{"compound": "amorphous SiO2 with 4.1 OH per nm²", "system": "reaction O-Si(SiCl3)Cl2* + H2O → O-Si(SiCl3)Cl(OH)* + HCl (co-reactant's ligand exchange; following O-H* + Si2Cl6 → O-Si(SiCl3)Cl2* + HCl; the grafted Si is bonded to one O of the surface; SiCl3 = trichlorosilyl), 1.45 nm² cell", "method": "HSE06-D3(BJ)//r2SCAN+rVV10", "remark": "r2SCAN+rVV10 missed its lab check on barriers; a higher saddle may lie on the way; one patch of a glass that a learned potential made", "activation energy from the adsorbed state [eV]": 0.62, "ETS relative to separated reactants [eV]": 0.14, "Ea,rev (from adsorbed products) [eV]": 0.61}
{"compound": "otherwise H-passivated Si(001) 2×1 strained −1.5% in plane", "system": "reaction Cl* + H* → HCl(g) (recombinative desorption) at the two atoms of one dimer (Si-Cl and Si-H), 2.29 nm² cell", "method": "RPBE//r2SCAN+rVV10", "remark": "r2SCAN+rVV10 missed its lab check on barriers; the saddle may be that of another motion", "activation energy Ea [eV]": 2.52, "Ea,rev (from adsorbed products) [eV]": 0.00, "ΔE‡_overall, largest rise from any state to a subsequent one, desorption step included [eV]": 2.52}
{"compound": "amorphous TiO2 with 4.1 OH per nm²", "system": "reaction O-H* + MoO2Cl2 → O-MoO2Cl* + HCl, 1.46 nm² cell", "method": "ωB97M-V//r2SCAN+rVV10", "remark": "r2SCAN+rVV10 missed its lab check on barriers; a higher saddle may lie on the way; one patch of a glass that a learned potential made", "activation barrier from the adsorbed state [eV]": 0.54, "ETS relative to the separated reactants [eV]": -0.78}
{"compound": "bare (110) face of tungsten", "system": "reaction Mo(PhEt)2 → C16H19Mo* + H* (by C-H scission; Mo(PhEt)2 = bis(ethylbenzene)molybdenum) at a full inhibitor layer of bis(dimethylamino)dimethylsilane (bound by SiMe2(NMe2)2 → SiC4H12N* + C2H6N*; 1.3 per nm²), 1.48 nm² cell", "method": "rev-vdW-DF2//r2SCAN+rVV10", "remark": "not checked against measurements; the inhibitors move aside, over an unknown barrier", "activation barrier from the adsorbed state [eV]": 1.40}